compound	space group	system	theory	remark	result
NiIrBaSi2	I-4m2, tetragonal	Co on the Ni site, 1-in-5 replacement	OFR2	-	DOS near EF (about ±0.4 eV) 0.493 states/eV per atom
Au4MgBa2Ge3	P-4m2, tetragonal	neutral native Mg interstitial, relative to the pure elements, supercell of 30 atoms	r2SCAN	-	formation energy E_f 0.99 eV
Au3Zr	Pmmn, orthorhombic	(100) surface plane, slab thickness = 7.2 Å	r2SCAN+SOC	-	vacuum work function 4.58 eV
HfCs2Cl4Br2	C2/m, monoclinic	-	PBEsol	-	V/N 31.8 Å^3/atom
ordered Ta0.25Nb0.75C	Pm-3m, cubic	neutral vacant C site (next to 6 Nb), 32 atoms per supercell	PBEsol	-	DOS near EF (about ±0.4 eV) 0.362 states/eV per atom
IrFeCaP2	I-4m2, tetragonal	(100) surface plane, slab thickness = 7.8 Å	LDA	-	DOS near EF (about ±0.2 eV) 0.671 states/eV per atom
InAg2AuSc4	R-3m, rhombohedral	neutral vacant Au site, relative to the pure elements, supercell of 32 atoms	r2SCAN	-	formation energy E_f 2.82 eV
AlNiCo2	P4/mmm, tetragonal	neutral antisite Co on the Ni sublattice, 32 atoms per supercell	AM05	-	DOS near EF (about ±0.4 eV) 1.268 states/eV per atom; spin polarization near EF -58.31 %; total spin magnetic moment of the cell 22.51 μB; largest local magnetic moment (spin contribution) 1.245 μB
Bi3SbTe2	C2/c, monoclinic	(010) surface plane, slab thickness = 13.9 Å	PBEsol	-	vacuum work function 3.87 eV
PdGeS2Se	C2/m	-	r2SCAN+rVV10	-	cell length a 14.32 Å; length of lattice vector b 3.502 Å; unit cell dimension c 9.361 Å
Al4ScY3	Im-3m, cubic	-	SevenNet-0 (machine-learned potential)	-	G_VRH 18.29 GPa; Hill-averaged Young's modulus 50.24 GPa; maximum zone-centre vibrational frequency of the computational cell 224.0 cm⁻¹; ΔH_mix relative to YAl (Pm-3m) and ScAl (Pm-3m) 22.02 meV/atom; Poisson's ratio from the Hill-averaged bulk and shear moduli 0.373
Pd3Co	P4/mmm, tetragonal	(110) surface plane, slab thickness = 7.6 Å	PBEsol+SOC	-	magnetic moment per atom 0.75 μB/atom
B6P2AsSb3	P3m1	neutral P-on-As antisite, 48-atom cell	r2SCANh	-	calculated maximum gap around the Fermi energy 1.036 eV; calculated highest occupied to lowest unoccupied eigenvalue gap 1.036 eV
Sn3Sc4Y2O2	I4/mmm, tetragonal	(101) surface plane, slab thickness = 8.5 Å	HSE06	-	ionization potential 2.92 eV
AlCr	Pnma, orthorhombic	-	OFR2	doubtful	largest local magnetic moment (spin contribution) 0.001 μB
CaSrSb	I4/mmm, tetragonal	(100) surface plane, slab thickness = 7.2 Å	TASK	doubtful: a missing or small moment may come from starting with too little spin, or none	calculated bandgap energy 0.00 eV
CuPt2	C2/m, monoclinic	-	PBEsol	-	DOS near EF (about ±0.4 eV) 0.849 states/eV per atom
NbVB2	I41md	-	HSE06	-	DOS near EF (about ±0.4 eV) 0.246 states/eV per atom; ΔH_mix relative to VB (I41/amd) and NbB (I41/amd) 53.75 meV/atom
Sn3Au2Pt	R-3c, rhombohedral	Ga on the Sn site, 1-in-12 replacement	r2SCAN	-	substitutional energy -0.03 eV
Pt4Ag	-	(101) film, about 10 Å thick ({531} on the underlying cubic axes), with Rh for the outermost Pt	PBEsol	-	average nearest-neighbor distance ⟨dNN⟩ 2.631 Å; vertical distance between the top and bottom atoms 8.720 Å; distance from a substituent to the closest unsubstituted atom of the slab 2.565 Å
Pt4Rh4Mo	I4/mmm, tetragonal	(110) surface plane, slab thickness = 11.5 Å	r2SCAN	-	vacuum work function 5.13 eV
SnCaTeO6	P312, trigonal	-	r2SCAN	-	mh* (harmonic average over directions) 3.556 m_0
FeCoScSi2	I-4m2, tetragonal	-	LDA	-	DOS near EF (about ±0.4 eV) 0.637 states/eV per atom
NbOCl2Br	C2	neutral Nb vacancy, 30-atom cell, from the pure elements	rVV10	-	formation energy E_f 10.16 eV
ZnGeO3	Pnma, orthorhombic	Ag on the Zn site, 1-in-8 replacement	HSE06	doubtful	calculated maximum gap around the Fermi energy 1.902 eV
CrRb2H5	P4/mmm, tetragonal	neutral vacant Rb site, 32 atoms per supercell	PBEsol+DMFT	not the ground state	highest long-lived on-site d-electron moment in the paramagnetic (PM) phase 3.209 μB; max. d-shell μ_inst 3.403 μB
Ag3Pd3Ca2SrBa3	C2, monoclinic	-	PBEsol	-	DOS near EF (about ±0.4 eV) 0.503 states/eV per atom; G_VRH 16.06 GPa; Hill-averaged Young's modulus 41.88 GPa; maximum zone-centre vibrational frequency of the computational cell 163.3 cm⁻¹; ΔH_mix relative to BaSrPdAg (Amm2) and BaCaPdAg (Amm2) 1.070 meV/atom; Poisson's ratio from the Hill-averaged bulk and shear moduli 0.304
SbSeCl	P6_3mc, hexagonal	2D form, 1 monolayer	LDA	doubtful	ionization potential 6.63 eV
Bi2La3Se	-	slab model of the (10-10) surface, slab thickness of about 12 Å, surface indexed in the ordered cell	LDA	-	DOS near EF (about ±0.2 eV) 0.686 states/eV per atom
Ti4TlIn3Sn4	Cm	-	PET-OMat-S (machine-learned potential)	-	G_VRH 36.90 GPa; Hill-averaged Young's modulus 95.45 GPa; maximum zone-centre vibrational frequency of the computational cell 208.4 cm⁻¹; Poisson's ratio from the Hill-averaged bulk and shear moduli 0.293; longitudinal sound speed in the polycrystalline material 4.008 km/s; speed of sound (shear waves, polycrystal) 2.167 km/s
In3Mg5Sr2	C222, orthorhombic	-	PBEsol	-	cell length a 6.476 Å; length of lattice vector b 6.509 Å; unit cell dimension c 13.27 Å
Cu2GeSSe2	Cm, monoclinic	-	rMS-RPBEl	-	DOS near EF (about ±0.4 eV) 0.221 states/eV per atom